DFT results

Formula; System; Functional; Remark; Core-level Cl 2p3/2 binding-energy shift (relative to Cl bonded to Nb in gaseous NbCl5, a mean over 5 such atoms) [eV]; Initial-state part of the Cl 2p3/2 shift (relative to Cl bonded to Nb in gaseous NbCl5, a mean over 5 such atoms) [eV]; Final-state (screening) part of the Cl 2p3/2 shift (relative to Cl bonded to Nb in gaseous NbCl5, a mean over 5 such atoms) [eV]
pristine monoclinic HfO₂(1̄11); "Cl atom (in Cl4Nb; bonded to Nb, and to Hf of the surface; one of 3 alike) of reacted NbCl5 (split into Cl4Nb (on Hf and O) and Cl (on Hf)), coverage 0.76 per nm²"; r2SCAN ΔSCF on r2SCAN+rVV10 geometries; "not checked against measurements; other products may be lower"; -1.91; -0.89; -1.02